Formula & Symmetry & System & Functional & Result \\
\hline
Ti3TaC2N2 & R-3m & +2.25% biaxial strain in the (10-10) plane & GFN1-xTB (tight binding) & total energy per atom referenced to zero strain 12.52 meV/atom; mean in-plane stress σ$_{∥}$ (positive = tensile) 9.206 GPa \\
YMnCoGe$_{2}$ & I$\bar{4}$m2, tetragonal & - & GAM & near-Fermi-level density of states (DOS, window half-width ≈ 0.2 eV) 0.726 states/eV per atom; DOS spin polarization near E$_{F}$ -18.29 %; largest local spin magnetic moment μ$_{spin}$ 3.482 μ_B \\
BaSrZrTaO$_{6}$ & P4/nmm, tetragonal & - & r²SCAN & crystal density 7.048 g/cc; ⟨d$_{NN}$⟩ 2.192 Å; lattice constant a 5.823 Å; unit cell dimension c 8.241 Å \\
CoPd3Sn4 & P-3m1 & - & r2SCAN+rVV10 & cell volume per atom 19.0 Å^3/atom \\